DFT results

## Sc2Rh4SnGe (P4/nmm)
PET-OMat-S (machine-learned potential) results
E_form: -0.87 eV/atom

## MgCdY6In4 (P4/mmm)
LDA results
remark: doubtful: it includes the strain energy of another functional's geometry
E_form: -0.50 eV/atom